formula; symmetry; case; theory; remark; result
association complex formed by MoO2F2 and BH3 in the gas phase before they exchange ligands to yield MoH(O)2F and BH2F; -; singlet state; PBE0-D3(BJ)//ωB97X-D3(BJ); not checked against measurements; 298 K enthalpy referenced to the isolated reactants -95.2 kJ/mol
exchange reaction TaCl5(g) + SiH(CH3)3(g) → TaHCl4(g) + SiCl(CH3)3(g); -; -; PW6B95-D3(BJ)//ωB97X-D3(BJ); not checked against measurements; ΔH_rxn at 298 K 10.1 kJ/mol
InGaZnO4 (amorphous, quench rate = 3 K/ps); -; In atom (bonded to 6 O at 2.10 to 2.51 Å), quenched sample no. 3, free of defects; r2SCAN with semicore states; "such values missed their lab check, which had only other elements; a learned potential made the glass"; quadrupole coupling constant C_Q of ¹¹⁵In -287 MHz
(2×1)-reconstructed Si0.5Ge0.5(100) surface with each dimer atom capped by a single H; -; gain peak (mostly the symmetric C-H stretch of CH3 bonded to Si) in the infrared difference spectrum (after less before, reacting groups only, field normal to the surface, 20 cm-1 line width) of the step Si-H* + SiMe3(NMe2) → Si-SiMe3* + HNMe2, 1.2 nm² surface cell; r2SCAN+rVV10; "not checked against measurements; this method's intensities are noisy on Si and Ge, and weak ones by twofold or more; one random arrangement of the alloy; the product may have lower forms"; infrared intensity per cell of a single line as high as the gain peak 7.5 km/mol
Al(N(CH3)2)* + H* → Al* + HN(CH3)2* on Al/Ni-terminated NiAl(110); -; -; harmonic transition-state theory on RPBE//rev-vdW-DF2; "the saddle is only one stage's, and another may be higher; DFT didn't follow the whole path"; "log10 of the forward rate coefficient in s⁻¹ per surface site at 200 °C, for unit coverages of the reactants -4.7; log10 of the forward rate coefficient in s⁻¹ per surface site at 300 °C, for unit coverages of the reactants -1.7; log10 of the forward rate coefficient in s⁻¹ per surface site at 400 °C, for unit coverages of the reactants 0.4; base-10 logarithm of the per-site reverse rate constant in s⁻¹ at 300 °C and unit coverages 8.3"
ring fragment cyclo[CH(SiI)CHCHCHCH] adsorbed on the Si-terminated TaSi2(10-12) facet; -; -; rev-vdW-DF2; -; "adsorbate net charge from Bader charge analysis -1.58 e; ΔWF on adsorption, 1.53 nm² per adsorbate -0.26 eV; highest harmonic vibrational frequency of the adsorbate 3120 cm⁻¹"
gaseous LaO(OH); -; name: hydroxooxolanthanum; binary-encounter-Bethe (BEB) theory on Hartree-Fock orbitals with an ωB97M-V threshold; "not checked against measurements; Hartree-Fock's electronic state may differ from DFT's"; "electron-impact ionisation rate coefficient for Maxwellian electrons at kT = 2 eV 4.6e-16 m³/s; electron-impact ionisation rate coefficient for Maxwellian electrons at kT = 3 eV 3e-15 m³/s; electron-impact ionisation rate coefficient for Maxwellian electrons at kT = 5 eV 1.6e-14 m³/s; electron-impact ionisation rate coefficient for Maxwellian electrons at kT = 10 eV 7.1e-14 m³/s"
YAuIn; No. 189; geometry optimized at the r²SCAN level; LAK + Boltzmann transport with a constant mean free path; "the same calculation in r2SCAN missed its lab check; so anisotropic that a polycrystal's value can lie far from the mean"; "ordinary RH (B ∥ a, B → 0, 295 K) 3.26 ×10⁻¹⁰ m³/C; low-field ordinary Hall coeff. (295 K, B ∥ c, n-type negative) 49.0 ×10⁻¹⁰ m³/C; ordinary ⟨RH⟩ (295 K, B → 0, orientation average) 18.5 ×10⁻¹⁰ m³/C"